DFT results

rev-vdW-DF2 run on 2H-WSe₂, biaxial ε∥ = -2.25%, (0001) plane finished: lowest optical phonon at the zone centre (negative if imaginary) = 13.51 cm⁻¹
DFT (LDA) run on PbMgSSe (Amm2) finished: volume = 23.2 Å³ per atom